r²SCAN run on LaV₂Si₂C (#123) finished: incompressibility = 154 GPa
SCAN run on Sc₅GaN₆ (#47) finished: theoretical energy band gap = 0.70 eV
HSE06 run on Ni₃PdAg (#15) finished: total magnetic moment per atom = 0.60 Bohr magnetons per atom
PBEsol run on V₂WRh (#123), on the lattice of Ti2WRh finished: phonon-induced electrical resistivity parallel to the basal plane at 300 K = 67.32 μΩ-cm, phonon resistivity ρph parallel to c at T = 300 K = 100.5 μΩ-cm, dimensionless electron–phonon coupling λel-ph = 1.137, electron MFP at 300 K = 1.637 nm
PBEsol run on Ta₄NiCo (#97) finished: volume = 15.1 Å³/atom
PBEsol run on Ba₃Ca₂Bi₂O₂ (#115), on the lattice of Sr3Ca2Bi2O2 (remark: without LO-TO splitting) finished: highest Γ-point phonon frequency = 384 1/cm
vdW-DF-C09 run on AuZn5 (P-62m) finished: lowest zone-centre optic mode frequency (negative when imaginary) = 118.0 1/cm
r²SCAN run on NbMo (#74) finished: formation energy from the elements = -0.13 eV/atom